Calculations on a Ga atom (neighbours O at 1.83, 1.89 and 1.90 Å; H at 1.53 Å; nearest metal Ga at 2.88 Å; 1.53 Å from the defect) at interstitial H (charge -1; as H on metal; nearest metals Ga at 1.5 Å, In at 2.5 Å, Ga at 2.6 Å, Ga at 3.1 Å and In at 3.4 Å) in amorphous In-Ga oxide (In:Ga = 2:1) with LAK ΔSCF on r²SCAN geometries (remark: not checked against measurements; a learned potential made the glass; usually not the lowest form at this charge; includes a lasting rearrangement of the glass; without the cell's charged background, about 0.2 eV higher per unit of positive charge) yield a ΔBE(Ga 2p) relative to the Ga mean in the defect-free film of 0.00 eV.
Calculations on the reaction Ru(acac)3* → Ru(CH3C(O)CHC(CH2)O)(acac)2* + H* on Ru(10-15) precovered with 8.9 H per nm² (1.69 nm² cell, acac: acetylacetonate) with r²SCAN+rVV10//rev-vdW-DF2 (remark: the same calculation in rev-vdW-DF2 missed its lab check on clean surfaces' barriers) yield an E_a from the adsorbed reactant of 0.12 eV, a transition-state level on the energy profile, with the gas-phase reactant as zero of -4.27 eV and a ΔE_TS relative to the clean surface (gas-phase reference for both) of 1.71 eV.
With DFT-HSE06, we obtain for a Bi_S center in galena (lead(II) sulfide) (No. 225) (remark: spin-orbit coupling matters here, and is left out; a charge may not be stable; this method missed its lab check) a transition level ε(+3/−1) measured from the VBM of 0.02 eV and a transition level ε(+3/−1) measured down from the CBM of 0.78 eV.
With binary-encounter-Bethe (BEB) theory on G0W0 levels//ωB97X-D3(BJ), we obtain for gaseous W(CO)4(NMe3) (name: tetracarbonyl(trimethylamine)tungsten) (remark: not checked against measurements) a Maxwellian electron-impact ionization rate coefficient at T_e = 2 eV of 1.9e-15 m³/s, a Maxwellian electron-impact ionization rate coefficient at T_e = 3 eV of 9.8e-15 m³/s, a Maxwellian electron-impact ionization rate coefficient at T_e = 5 eV of 4.8e-14 m³/s and a Maxwellian electron-impact ionization rate coefficient at T_e = 10 eV of 2.2e-13 m³/s.
Calculations on Cu on Ga's site near the interface of amorphous Al2O3 on amorphous InGa3Zn2O8 (0.4 Å into the amorphous InGa3Zn2O8 from interface 1, at a site bonded to 4 O, Fermi level at the VBM of amorphous InGa3Zn2O8, against fcc Cu and α-Ga) with DFT-HSE06 (remark: one site in one model; includes a wider rearrangement of the stack; not converged with the cell's size; its depth differs with its charge; a hybrid's energy for a metal is a doubtful reference; not checked against measurements) yield an E_form(q = +3) of 1.57 eV and an E_form(q = +2) of 2.14 eV.
Calculations on indium interstitial in amorphous W39Si23N38 (initial guess: largest voids, structure relaxed, mean across sites) with PBEsol on r²SCAN geometries (remark: not checked against measurements; a learned potential made the glass) yield an incorporation energy with respect to bulk In of 0.50 eV.
Calculations on the removal of one surface atom as AlCl3(g) on hydroxylated α-Al2O3(1-102), with 4.1 terminal OH and 4.1 bridging OH per nm², after adsorbing 6.6 HCl per nm² (surface unit cell of 1.22 nm²) with rev-vdW-DF2//r²SCAN+rVV10 (remark: not checked against measurements; a rebuilt layer, which a real surface needn't reach; an upper bound; the starting surface has a lower form) yield an energy of removal at the most favourable site found, using surface ligands where any are needed of 1.79 eV.
Calculations on the H_i–N_B complex in h-boron nitride (experimental lattice parameters, charge state 0, Cs symmetry) with RPBE yield a d(H–N) at the defect of 1.009 Å, a H···A distance (A = nearest acceptor faced by the defect H, here N) of 2.037 Å and an average distance between the defect N atom and 2 neighboring N atoms of 1.418 Å.
With DD-PBE0 on HSE06 geometries, we obtain for Mn on Hf's site in HfZrO4 (Pc) (polar orthorhombic phase, Hf and Zr in alternate (001) planes, charge -2, spin 5/2, about C1 symmetry, nucleus: O with 2 Zr at 2.07 to 2.20 Å, 1 Hf at 2.15 Å and 1 Mn at 2.34 Å, 2.34 Å from the atom with the most spin) an isotropic ¹⁷O HFCC of -5.35 MHz, an anisotropic ¹⁷O hyperfine coupling constant b (A∥ = a + 2b) of -1.07 MHz, a ¹⁷O NQCC of -1.55 MHz and a ∫(ρ↑ − ρ↓) dV over the atom's Voronoi cell of 0.035 electrons.
With DFT-r2SCAN, we obtain for the O_i–Zr_In complex in bixbyite indium(III) oxide (No. 206) (lowest-energy configuration for each charge state) (remark: the pair may not be bound; the supercell may bias an open shell's anisotropy; not checked against measurements) a minimum dE_f/dε over defect orientations for biaxial tensile strain in the (001) plane, q = +2, E_F at the VBM of -132 meV/%, a biaxial strain coefficient of the defect formation energy ((001) plane, tensile positive), highest value over all orientations, charge state +2, Fermi energy at the valence-band edge of -66 meV/%, a lowest slope of formation energy vs. tensile strain among defect orientations, uniaxial stress along [110], charge +2, Fermi level at the valence band maximum of -68 meV/% and a maximum strain derivative of the defect formation energy over orientations, uniaxial tension along [110], charge state +2, Fermi level at the VBM of -12 meV/%.
Calculations on a C atom (bonded to 3 H and C; one of 6 alike) of intact adsorbed SiH2(NHtBu)2 on clean C54 TiSi2(001) surface (θ = 0.64 nm⁻²) with r²SCAN+rVV10 (remark: the thin slab distorts; the surface is metastable, as it has a lower form; at best metastable, as a reacted form is lower) yield an internuclear distance of the carbon-hydrogen bond of 1.09 Å, a r(C-C) of 1.52 Å and a vertical offset Δz from the highest non-H atom of the pre-adsorption surface of 3.5 Å.
With DFT-r2SCAN, we obtain for In on Si's site with added H near the SiO2/Si(001) interface, model 3 (Si side of interface 1, d = 3.4 Å) (remark: one site in one model; not checked against measurements) a ΔE_pass (molecular H2 reference, E_F at Si midgap, negative if exothermic) of 0.27 eV.